With r²SCAN on HSE06 geometries, we obtain for Au on Ga's site in zinc-blende GaAs in F-43m (charge 0, spin 1, about C3v symmetry, nucleus: As with 4 Ga at 2.45 Å, 6.26 Å from the atom with the most spin, mean of 3 alike) (remark: the ground state is unsure; sensitive to the k-mesh) a quadrupole coupling eQVzz/h of ⁷⁵As of -2.86 MHz and a net spin on the atom (in its Voronoi cell) of 0.022 electrons.